Computed values

## hexagonal La₂O₃ (P3̄m1), substitutional Y impurity at the La site (Y(La)), charge +1, spin 1/2, about C1 symmetry, nucleus: O with 1 Y at 2.26 Å and 3 La at 2.38 to 2.52 Å, 2.96 Å from the atom with the most spin
hybrid DFT (HSE06) results
¹⁷O hyperfine coupling (Axx + Ayy + Azz)/3: -6.92 MHz
anisotropic part b of the ¹⁷O hyperfine interaction (A∥ = a_iso + 2b): -9.22 MHz
oxygen-17 quadrupole coupling constant (QCC): -1.49 MHz
ηQ: 0.13
∫(ρ↑ − ρ↓) dV over the atom's Voronoi cell: 0.052 electrons
PAW-sphere s spin population of the atom: 0.001 electrons

## cubic Sc₂O₃, N–F defect pair (N(O)–F(O)), lowest-energy structure taken separately for each charge
hybrid DFT (HSE06) results
remark: the supercell may bias an open shell's anisotropy; its two charges lie on unlike sites or axes; not checked against measurements
(+1/0) charge transition level above the VBM at -1.5% hydrostatic volume change: 1.956 eV
(+1/0) charge transition level above the VBM at +1.5% hydrostatic volume change: 1.961 eV
thermodynamic transition level +1/0 above the valence band edge for -2% biaxial strain on (001), in the most stable defect orientation: 1.949 eV
thermodynamic transition level +1/0 above the valence band edge for +2% biaxial strain on (001), in the most stable defect orientation: 1.909 eV
Fermi level above EV at which the stable charge state changes between +1 and 0, for the lowest-energy defect orientation at -1% strain under uniaxial stress along [110]: 1.948 eV
Fermi level above EV at which the stable charge state changes between +1 and 0, for the lowest-energy defect orientation at +1% strain under uniaxial stress along [110]: 1.947 eV

## the reaction CH3C(C)CH* → CH3CC* + CH* on Al/Ru-terminated RuAl(110)
RPBE//rev-vdW-DF2 results
reaction barrier measured from the adsorbed reactant: 0.83 eV

## (1̄11) surface of β-ZrF₄, reaction Zr(Me2amd)2* + F* + H(Me2amd)(g) → Zr(Me2amd)3* + HF(g) (Me2amd = N,N'-dimethylacetamidinate) at a top Zr atom (originally bonded to 6 F), A = 1.80 nm² per surface cell
r2SCAN+rVV10 results
remark: not checked against measurements
ligand-uptake reaction energy: 0.15 eV

## rearranged form of amorphous Al2O3 with F, then modified (O replaced by 2 F: 5.4 per nm²), recoil ejection of AlF from the surface, kick along the outward normal to the group AlF as a whole with ligands that it shared with its neighbours, which has 1 Al-O, 3 Al-F and 1 F-Al bonds to the surface and whose Al lies 2.14 Å below the highest atom, 1.11 nm² cell at 0 K
RPBE on r2SCAN geometries results
remark: not checked against measurements; a learned potential made the glass
unrelaxed removal energy of neutral AlF (all atoms fixed): 11.53 eV

## gaseous tBuF, name: tert-butyl fluoride
binary-encounter-Bethe (BEB) theory on G0W0 levels//ωB97X-D3(BJ) results
remark: not checked against measurements
total ionization cross section at an incident electron energy of 12 eV: 0.00784 Å²
total ionization cross section at an incident electron energy of 15 eV: 0.697 Å²
total ionization cross section at an incident electron energy of 20 eV: 3.19 Å²
total ionization cross section at an incident electron energy of 30 eV: 7.28 Å²
total ionization cross section at an incident electron energy of 50 eV: 11.0 Å²
total ionization cross section at an incident electron energy of 70 eV: 12.0 Å²

## romarchite (SnO), H–F defect pair (Hᵢ–F(O)), charge 0, C2 but nearly C2v symmetry, atom: the defect's F, with 2 Sn and 1 H as neighbours
DFT (r2SCAN) results
ωE (stiffest axis, all other atoms clamped): 397 1/cm
second-highest vibrational wavenumber from the single-atom partial Hessian (all other atoms frozen): 202 1/cm
Einstein wavenumber along the softest principal axis (all other atoms fixed): 142 1/cm

## Co(iPr-dad)2 adsorbed on Co/Si-terminated CoSi(100) precovered with 5.1 Cl per nm², 1.56 nm² cell, iPr-dad: 1,4-diisopropyl-1,4-diazabutadiene
r2SCAN+rVV10//rev-vdW-DF2 results
remark: the same calculation in rev-vdW-DF2 missed its lab check on clean surfaces; the energy of spin polarization is rev-vdW-DF2's; the slab's lower magnetic state isn't used; it binds differently on the clean surface
weakening of adsorption relative to the clean surface (positive if weaker): 0.42 eV

## TiO₂(001) (anatase, hydroxylated, terminal OH at 4.7 nm⁻²), O atom (in C6H15O3Ti; bonded to C and Ti; one of 2 alike) of the adsorbed product of the step O-H* + Ti(OEt)4 → O-Ti(OEt)3* + EtOH, θ = 0.78 nm⁻²
r2SCAN ΔSCF on r2SCAN+rVV10 geometries results
remark: its lab check passed, but had no case like this; the real surface's full reconstruction is left out; the product may have lower forms
EB(O 1s) (adsorbate-free surface E_vac = 0, calibrated to one experimental line): 536.77 eV
ΔEB(O 1s) relative to the substrate line: 1.12 eV
initial-state part of BE(O 1s) − BE(substrate O 1s): 0.12 eV
final-state contribution to the O 1s core-level shift relative to the substrate peak: 1.00 eV

## ScI₃ adsorbed on the CH₃-precovered (8.6 nm⁻²), Al/Sc-terminated Al₃Sc(111) surface, lateral cell area: 1.16 nm²
optB88-vdW//rev-vdW-DF2 results
remark: the same calculation in rev-vdW-DF2 missed its lab check on clean surfaces
binding energy to the surface (negative if bound): -1.71 eV

## Dy₂O₃ (Ia3̄), substitutional K impurity at the Dy site (K(Dy)), at the 8a Wyckoff position with 6 O nearest neighbours, average distance 2.28 Å
DD-RSH-CAM results
minimum K–O interatomic distance in charge state 0: 2.49 angstrom
K displacement from the ideal lattice site, charge state 0: 0.11 angstrom
minimum K–O interatomic distance in charge state -1: 2.51 angstrom
K displacement from the ideal lattice site, charge state -1: 0.04 angstrom
minimum K–O interatomic distance in charge state -2: 2.55 angstrom
K displacement from the ideal lattice site, charge state -2: 0.00 angstrom

## bilayer of GaSe-type GaInSe2 (Se-In-Ga-Se from the bottom) on GaSe-type GaInSe2 (Se-Ga-In-Se from the bottom) in AbbA CbbC stacking, stacking notation starts at the bottom, capitals mark anions
rev-vdW-DF2 results
remark: not checked against measurements
valence band edge referenced to the upper vacuum level: -5.662 eV
vacuum-aligned CBM (top-side vacuum reference): -4.721 eV

## m-ZrO₂, Ta–Cl defect pair (Ta(Zr)–Cl(O)), charge +1, spin 1/2, on the O site with 3 Zr at a mean 2.09 Å, about C1 symmetry, nucleus: Zr with 7 O at 2.04 to 2.25 Å, 3.34 Å from the atom with the most spin
r2SCAN on HSE06 geometries results
remark: hardly checked against measurements for such a metal; the isotropic part is numerically unsure by about 3 MHz; the isotropic part lacks core polarization; in a test radical the isotropic part was over 25% off the all-electron value
isotropic component of the ⁹¹Zr hyperfine tensor: -10.6 MHz

## H₂O* on Ru(0001) with C5H5 preadsorbed at 1.9 nm⁻², lateral cell area: 1.59 nm²
rev-vdW-DF2 results
d_min(O–Ru), adsorbate O to surface Ru: 2.38 angstrom
r_max(O–H), adsorbate-internal bonds: 0.99 angstrom

## gaseous MoCl4(thf)2, name: tetrachlorobis(tetrahydrofuran)molybdenum
ωB97M-V//ωB97X-D3(BJ) results
remark: not checked against measurements
EA_v: 2.46 eV
adiabatic electron affinity: 2.97 eV
vertical detachment energy of the anion: 3.20 eV

## OH-terminated amorphous HfO₂ (6.7 OH nm⁻²), I atom (bonded to Si, and to Hf of the surface; accepting an H bond from O) of intact adsorbed SiI4, θ = 0.84 nm⁻²
r2SCAN+rVV10 results
remark: one small patch, and a learned potential made the glass; at best metastable, as a reacted form is lower
internuclear distance of the iodine-silicon bond: 2.79 angstrom
length of the I-Hf bond to the substrate: 3.22 angstrom
accepted H-bond length (H···acceptor, O donor): 2.94 angstrom
vertical distance above the highest heavy atom of the adsorbate-free surface: -0.4 angstrom

## ZrO₂ (polar orthorhombic, No. 29) doped with Zn and Mo on 6.25% and 6.25% of the cation sites respectively, unstressed, one Zr₂₈Zn₂Mo₂O₆₄ SQS, uniform polarization inversion, polar → tetragonal → reversed polar
DFT-PBEsol results
remark: not checked against measurements; the tetragonal structure is distorted
total energy change on polarization reversal with the dopant configuration frozen: -1.7 meV per formula unit
Ps along c (ΔP/2): 52.6 μC/cm²

## an intermediate of the gas-phase ligand exchange VCl4 + Al(N(CH3)2)3 → V(N(CH3)2)Cl3 + Al(N(CH3)2)2Cl, doublet, with both the old and the new bonds, off the path
PBE0-D3(BJ)//ωB97X-D3(BJ) results
remark: not checked against measurements
H − H(separated reactants) at 298 K: -139.7 kJ/mol

## Sn in place of one Si atom 2.3 Å below the Mo/Si-terminated tetragonal MoSi2(110) surface
RPBE on rescaled rev-vdW-DF2 geometries results
remark: the same calculation in rev-vdW-DF2 missed its lab check on pure metals
Sn-for-Si substitution energy vs. α-Sn(s) and Si(s): 2.26 eV
segregation energy relative to the equivalent site 4.5 Å below the surface (negative if this site is favored): 0.09 eV

## gaseous FeCpEt(CO)2⁻, doublet, anion of: dicarbonyl(cyclopentadienyl)(ethyl)iron
ωB97X-D3(BJ) results
Fe partial atomic charge (Hirshfeld): 0.02 e
Hirshfeld charge of the cyclopentadienyl ligand: -0.36 e
Hirshfeld charge of the ethyl ligand: -0.27 e
minimum Hirshfeld charge on a single CO ligand: -0.20 e
highest q_Hirshfeld among the carbonyl ligands: -0.18 e
integrated spin density on the Fe atom (Hirshfeld partitioning): 0.84

## a-Si₃N₄ with NH₂ and NH surface densities of 4.3 and 4.3 nm⁻², band of the Si-N stretch of NH2 bonded to Si (mixed with the wag of NH2 bonded to Si; the lower in wavenumber of 2 such; one mode per cell) at the reacting site before the step N-H* + SiMe3(NMe2) → N-SiMe3* + HNMe2, A_cell = 1.2 nm²
rev-vdW-DF2 results
remark: not checked against measurements; one small patch, and a learned potential made the glass
IR band intensity per simulation cell (electric field along the surface normal): 15 km/mol

## (101) surface of α-cristobalite SiO₂ with 4.9 Q³ silanols/nm², band of the symmetric Si-C stretch of CH3 bonded to Si (mixed with the symmetric Si-O stretch of O bonded to two Si; one mode per cell) at the reacting site before the step O-SiMe3* + Sn(NMe2)4 → O-Sn(NMe2)3* + SiMe3(NMe2) (earlier: SiMe3(NMe2) binds at O-H and loses NMe2 as HNMe2), A_cell = 1.6 nm²
r2SCAN+rVV10 results
remark: less sure, as it couples to atoms that were held
relative contribution of the named vibration to the band: 72 %

## NiCl₂* → NiCl* + Cl* step on Ni-terminated δ-Ni₂Si(100), indexed with b < a < c, at an I precoverage of 5.7 nm⁻², lateral cell area: 1.05 nm²
optB88-vdW//rev-vdW-DF2 results
remark: this method puts whole depositions too far uphill; it may split as it lands
reaction energy for separately adsorbed reactants and products: -0.10 eV

## diffusion of the pair of substitutional Al and a vacancy on Si sites along the Σ11 (113)[1-10] symmetric tilt grain boundary in fluorite CoSi2
DFT-PBEsol results
remark: not checked against measurements
segregation energy referenced to the identical defect in bulk CoSi₂ (negative values favor segregation): -2.42 eV

## CuAl₂ (I4/mcm), vacancy-assisted Bi migration, on the Al sublattice, in a pair with one Al vacancy
RPBE on r2SCAN geometries results
remark: not checked against measurements; an upper bound; activation energies built on it missed their lab check
migration energy along [001]: 1.07 eV
upper bound on Em for in-plane migration in (110): 1.14 eV
upper bound on the 3D migration barrier: 1.22 eV
maximum saddle-point energy of the dopant-moving jumps, with the lowest dopant–vacancy pair as zero: 0.81 eV

## Ge dangling bond back-bonded to three Ge atoms near the GeO₂/Ge(110) interface, 0.8 Å into the Ge from interface 2, total charge 0, reaction: Ge• + H2 → Ge-H + H
hybrid DFT (HSE06) results
remark: one path at one site in one model; the released atom ends up bonded, not free; not checked against measurements
forward activation energy: 1.30 eV
ETS − EFS: 0.89 eV
reaction energy (negative = exothermic): 0.41 eV

## oxidative addition reaction Rh(acac)(g) + HBr(g) → RhH(acac)Br(g), acac: acetylacetonate
collision theory for hard spheres 5 Å across results
remark: not checked against measurements; no saddle was found, and the real rate may be far lower; needs a change of spin, so may be far slower; may be far slower at low pressure
upper-bound log10 k_inf (singlet pathway, T = 100 °C, k_inf in cm3 molecule-1 s-1): -9.5
upper-bound log10 k_inf (singlet pathway, T = 200 °C, k_inf in cm3 molecule-1 s-1): -9.5
upper-bound log10 k_inf (singlet pathway, T = 300 °C, k_inf in cm3 molecule-1 s-1): -9.4
upper-bound log10 k_inf (singlet pathway, T = 400 °C, k_inf in cm3 molecule-1 s-1): -9.4

## aqueous protolytic equilibrium [Ti(C₆H₅O₂)(OH)(H₂O)₄]²⁺ ⇄ [Ti(C₆H₄O₂)(OH)(H₂O)₄]⁺ + H⁺, ligand, in any protonation state: catecholate
ωB97M-V/SMD//B3LYP-D4 with no outer waters and a literature proton hydration energy results
remark: this method missed its lab check; the method's mean absolute error on like measurements is 4.1 log units
−log Ka at 25 °C: -5.2
ΔG°_rxn(25 °C): -29.8 kJ/mol

## cyclo[C(CH₂CH₃)(SiCl₃)CHCHCHCH](ads) → cyclo[C(CH₂CH₃)(SiCl₂)CHCHCHCH](ads) + Cl(ads) on Ni/Si-terminated NiSi(010), axes ordered b < a < c
RPBE//rev-vdW-DF2 results
remark: may include a sideways shift of the top layer, which this method favours
reaction barrier measured from the adsorbed reactant: 1.66 eV
energy of the activated complex relative to the reactant in the gas phase: 1.23 eV

## Cu-decorated bcc Mo Σ11(113)[11̄0] symmetric tilt GB, substitutional (Mo replaced), solute loading 3.04 atoms per nm²
PBEsol + Landauer transport results
remark: the same calculation in r2SCAN missed its lab check on pure metals' clean boundaries; may not be converged
added area-specific resistance vs. the undoped boundary: 0.225 fΩ m²
resistance-area product: 1.04 fΩ m²
mean reflection coefficient for electrons: 56.7 %
areal Landauer conductance: 0.5444 ×10¹⁵ S/m²

## ordered Hf₀.₅Zr₀.₅O₂ (Pc), substitutional Ag impurity at the Hf site (Ag(Hf)), total spin moment of 1 μB in the -2 charge state and 0 μB in the -3 charge state
hybrid DFT (HSE06) results
remark: the host also self-traps holes; such barriers missed their lab check, and real ones can be far lower
classical barrier to hole trapping by the defect in charge state -3, from configuration-coordinate curves: 0.93 eV
Marcus barrier for valence-band hole capture by the -3 charge state: 0.68 eV

## 4H-SiC (P6₃mc), substitutional Be impurity at the Si site (Be(Si)), 4H polytype, charge -2, C3v symmetry, local vibrational mode: the 2nd highest of 3, mostly of atoms other than the defect's Be, in a phonon gap
DFT (r2SCAN) results
remark: its lab check passed, but had no case like this
¹²C→¹³C isotope shift of the harmonic frequency for one C atom 1.91 Å from the defect's Be: -10.2 1/cm